First-principles data

HgInCl (I4/mmm) was studied in r2SCAN+rVV10, where its volume-specific absorption cross-section σ_abs/V of a small sphere in H₂O (400–700 nm) equals 8.2 μm²/μm³ and its volume-specific absorption cross-section σ_abs/V of a small sphere in H₂O (700–1350 nm) equals 0.99 μm²/μm³. Within r2SCAN meta-GGA, Ba3Bi2MgO9 (No. 164) is found to have a volume-specific absorption cross-section σ_abs/V of a small sphere in H₂O (400–700 nm) of 6.1 μm²/μm³ and a volume-specific absorption cross-section σ_abs/V of a small sphere in H₂O (700–1350 nm) of 3.0 μm²/μm³. Within r2SCAN meta-GGA, Ru6ZnAl5 (No. 71) is found to have a volume-specific absorption cross-section σ_abs/V of a small sphere in H₂O (400–700 nm) of 28 μm²/μm³ and a volume-specific absorption cross-section σ_abs/V of a small sphere in H₂O (700–1350 nm) of 1.8 μm²/μm³. Within r2SCAN meta-GGA, beta-Ti3Au (No. 223) is found to have a volume-specific absorption cross-section σ_abs/V of a small sphere in H₂O (400–700 nm) of 18 μm²/μm³ and a volume-specific absorption cross-section σ_abs/V of a small sphere in H₂O (700–1350 nm) of 2.8 μm²/μm³. Within r2SCAN meta-GGA, MgHf2Ir3 (No. 123) is found to have a volume-specific absorption cross-section σ_abs/V of a small sphere in H₂O (400–700 nm) of 16 μm²/μm³ and a volume-specific absorption cross-section σ_abs/V of a small sphere in H₂O (700–1350 nm) of 4.9 μm²/μm³. TiVAl2 (No. 139) was studied in r2SCAN meta-GGA, where its volume-specific absorption cross-section σ_abs/V of a small sphere in H₂O (400–700 nm) equals 14 μm²/μm³ and its volume-specific absorption cross-section σ_abs/V of a small sphere in H₂O (700–1350 nm) equals 5.1 μm²/μm³. Within r2SCAN meta-GGA, Sr2Au15Sb2 (No. 166) is found to have a volume-specific absorption cross-section σ_abs/V of a small sphere in H₂O (400–700 nm) of 23 μm²/μm³ and a volume-specific absorption cross-section σ_abs/V of a small sphere in H₂O (700–1350 nm) of 4.1 μm²/μm³. NiPd2Pt2 (I4/mmm) was studied in r2SCAN meta-GGA, where its volume-specific absorption cross-section σ_abs/V of a small sphere in H₂O (400–700 nm) equals 14 μm²/μm³ and its volume-specific absorption cross-section σ_abs/V of a small sphere in H₂O (700–1350 nm) equals 2.5 μm²/μm³. Zr5RuCu4 (P4/mmm) was studied in r2SCAN meta-GGA, where its volume-specific absorption cross-section σ_abs/V of a small sphere in H₂O (400–700 nm) equals 18 μm²/μm³ and its volume-specific absorption cross-section σ_abs/V of a small sphere in H₂O (700–1350 nm) equals 5.9 μm²/μm³. Ac4Ir2Se (R-3m) was studied in r2SCAN+rVV10, where its volume-specific absorption cross-section σ_abs/V of a small sphere in H₂O (400–700 nm) equals 17 μm²/μm³ and its volume-specific absorption cross-section σ_abs/V of a small sphere in H₂O (700–1350 nm) equals 6.3 μm²/μm³. Within r2SCAN meta-GGA, ScPd3Ga3 (R-3) is found to have a volume-specific absorption cross-section σ_abs/V of a small sphere in H₂O (400–700 nm) of 14 μm²/μm³ and a volume-specific absorption cross-section σ_abs/V of a small sphere in H₂O (700–1350 nm) of 3.7 μm²/μm³. Within r2SCAN meta-GGA, Pt2RhSi (No. 12) is found to have a volume-specific absorption cross-section σ_abs/V of a small sphere in H₂O (400–700 nm) of 12 μm²/μm³ and a volume-specific absorption cross-section σ_abs/V of a small sphere in H₂O (700–1350 nm) of 3.7 μm²/μm³. Within r2SCAN meta-GGA, FeCoGe4 (No. 65) is found to have a volume-specific absorption cross-section σ_abs/V of a small sphere in H₂O (400–700 nm) of 5.0 μm²/μm³ and a volume-specific absorption cross-section σ_abs/V of a small sphere in H₂O (700–1350 nm) of 2.0 μm²/μm³. LaIrSb (No. 62) was studied in r2SCAN meta-GGA, where its volume-specific absorption cross-section σ_abs/V of a small sphere in H₂O (400–700 nm) equals 14 μm²/μm³ and its volume-specific absorption cross-section σ_abs/V of a small sphere in H₂O (700–1350 nm) equals 7.2 μm²/μm³. Within r2SCAN meta-GGA, BaCa2Pt7B2 (No. 166) is found to have a volume-specific absorption cross-section σ_abs/V of a small sphere in H₂O (400–700 nm) of 21 μm²/μm³ and a volume-specific absorption cross-section σ_abs/V of a small sphere in H₂O (700–1350 nm) of 3.9 μm²/μm³. Within r2SCAN meta-GGA, V5Ru6Pt (No. 71) is found to have a volume-specific absorption cross-section σ_abs/V of a small sphere in H₂O (400–700 nm) of 6.0 μm²/μm³ and a volume-specific absorption cross-section σ_abs/V of a small sphere in H₂O (700–1350 nm) of 2.4 μm²/μm³. Within r2SCAN meta-GGA, TaNb4Au (P2/m) is found to have a volume-specific absorption cross-section σ_abs/V of a small sphere in H₂O (400–700 nm) of 13 μm²/μm³ and a volume-specific absorption cross-section σ_abs/V of a small sphere in H₂O (700–1350 nm) of 3.3 μm²/μm³. Within r2SCAN meta-GGA, La2MgS3 (No. 164) is found to have a volume-specific absorption cross-section σ_abs/V of a small sphere in H₂O (400–700 nm) of 25 μm²/μm³ and a volume-specific absorption cross-section σ_abs/V of a small sphere in H₂O (700–1350 nm) of 17 μm²/μm³. LaMg3Ir (P21/m) was studied in r2SCAN meta-GGA, where its volume-specific absorption cross-section σ_abs/V of a small sphere in H₂O (400–700 nm) equals 20 μm²/μm³ and its volume-specific absorption cross-section σ_abs/V of a small sphere in H₂O (700–1350 nm) equals 4.6 μm²/μm³. Y5AgAu4 (No. 123) was studied in r2SCAN meta-GGA, where its volume-specific absorption cross-section σ_abs/V of a small sphere in H₂O (400–700 nm) equals 31 μm²/μm³ and its volume-specific absorption cross-section σ_abs/V of a small sphere in H₂O (700–1350 nm) equals 6.4 μm²/μm³. Ta2Al4C5 (R-3m) was studied in r2SCAN meta-GGA, where its volume-specific absorption cross-section σ_abs/V of a small sphere in H₂O (400–700 nm) equals 10 μm²/μm³ and its volume-specific absorption cross-section σ_abs/V of a small sphere in H₂O (700–1350 nm) equals 12 μm²/μm³. Within r2SCAN meta-GGA, CaRuPdSi2 (No. 119) is found to have a volume-specific absorption cross-section σ_abs/V of a small sphere in H₂O (400–700 nm) of 20 μm²/μm³ and a volume-specific absorption cross-section σ_abs/V of a small sphere in H₂O (700–1350 nm) of 6.2 μm²/μm³. Within r2SCAN meta-GGA, Ni8Zn (No. 139) is found to have a volume-specific absorption cross-section σ_abs/V of a small sphere in H₂O (400–700 nm) of 16 μm²/μm³ and a volume-specific absorption cross-section σ_abs/V of a small sphere in H₂O (700–1350 nm) of 3.6 μm²/μm³. Within r2SCAN meta-GGA, Ta3VRu2 (No. 123) is found to have a volume-specific absorption cross-section σ_abs/V of a small sphere in H₂O (400–700 nm) of 9.8 μm²/μm³ and a volume-specific absorption cross-section σ_abs/V of a small sphere in H₂O (700–1350 nm) of 3.4 μm²/μm³. CaMg8Ni4 (I4/mmm) was studied in r2SCAN meta-GGA, where its volume-specific absorption cross-section σ_abs/V of a small sphere in H₂O (400–700 nm) equals 15 μm²/μm³ and its volume-specific absorption cross-section σ_abs/V of a small sphere in H₂O (700–1350 nm) equals 5.2 μm²/μm³. Ta3W5 (No. 123) was studied in r2SCAN meta-GGA, where its volume-specific absorption cross-section σ_abs/V of a small sphere in H₂O (400–700 nm) equals 12 μm²/μm³ and its volume-specific absorption cross-section σ_abs/V of a small sphere in H₂O (700–1350 nm) equals 4.8 μm²/μm³. Within r2SCAN meta-GGA, La3Mg4Ga4 (Immm) is found to have a volume-specific absorption cross-section σ_abs/V of a small sphere in H₂O (400–700 nm) of 14 μm²/μm³ and a volume-specific absorption cross-section σ_abs/V of a small sphere in H₂O (700–1350 nm) of 3.9 μm²/μm³. Within r2SCAN meta-GGA, Ru2WAl (No. 123) is found to have a volume-specific absorption cross-section σ_abs/V of a small sphere in H₂O (400–700 nm) of 9.4 μm²/μm³ and a volume-specific absorption cross-section σ_abs/V of a small sphere in H₂O (700–1350 nm) of 4.3 μm²/μm³. Within r2SCAN meta-GGA, Cu5AuZn6 (No. 65) is found to have a volume-specific absorption cross-section σ_abs/V of a small sphere in H₂O (400–700 nm) of 22 μm²/μm³ and a volume-specific absorption cross-section σ_abs/V of a small sphere in H₂O (700–1350 nm) of 0.69 μm²/μm³. Within r2SCAN meta-GGA, Hf2ZrSi2 (P4/mbm) is found to have a volume-specific absorption cross-section σ_abs/V of a small sphere in H₂O (400–700 nm) of 14 μm²/μm³ and a volume-specific absorption cross-section σ_abs/V of a small sphere in H₂O (700–1350 nm) of 6.0 μm²/μm³. Within r2SCAN meta-GGA, Ca3In2Sn4 (C2/m) is found to have a volume-specific absorption cross-section σ_abs/V of a small sphere in H₂O (400–700 nm) of 11 μm²/μm³ and a volume-specific absorption cross-section σ_abs/V of a small sphere in H₂O (700–1350 nm) of 3.3 μm²/μm³. LuAu4 (No. 87) was studied in r2SCAN meta-GGA, where its volume-specific absorption cross-section σ_abs/V of a small sphere in H₂O (400–700 nm) equals 17 μm²/μm³ and its volume-specific absorption cross-section σ_abs/V of a small sphere in H₂O (700–1350 nm) equals 4.2 μm²/μm³.